Simulation summary

crystal & system & theory & remark & mean polar displacement of Ti along a [Å] & mean polar displacement of Ti along b [Å] & mean polar displacement of Ti along c [Å] \\
\hline
perovskite SrTiO3 with 4 Pb for Sr in 8 formula units & one quasi-random cell, stress-free, space group P42mc, pseudocubic axes a ≤ b ≤ c & r²SCAN+rVV10 & not checked against measurements; omits the quantum motion that keeps real SrTiO3 non-polar; includes local shifts around the defects & 0.000 & 0.000 & 0.206 \\